Calculated properties

We ran transition-state theory on HSE06-D3(BJ)//r2SCAN+rVV10 on bis(tert-butylimido)bis(dimethylamido)molybdenum adsorbed on a full inhibitor layer of bis(dimethylamino)dimethylsilane (bound by SiMe2(NMe2)2 + H* → SiC4H12N* + C2H7N; 2.1 per nm²), less one molecule per cell, on amorphous SiO₂ with 4.1×10¹⁴ OH/cm² (1.45 nm² cell) (remark: not checked against measurements; one patch of a glass that a learned potential made; the reference layer relaxed to a lower form; the slab has a lower form; with estimated vibrations) and found that its Arrhenius Ea for molecular desorption at 250 °C is 0.88 eV, its base-10 logarithm of the rate constant for desorption of the intact molecule in s⁻¹ at 150 °C is 9.2, its base-10 logarithm of the rate constant for desorption of the intact molecule in s⁻¹ at 250 °C is 11.2 and its base-10 logarithm of the rate constant for desorption of the intact molecule in s⁻¹ at 350 °C is 12.5.